Simulation summary

Ni2Zr3S6 (P31m, trigonal), start: r²SCAN, carriers: electrons | G₀W₀@r²SCAN | assured m*_DOS,e (G₀W₀) 2.08 m_e | electron complexity factor (G0W0) 3.3 | assured electron complexity factor (G0W0) 3.3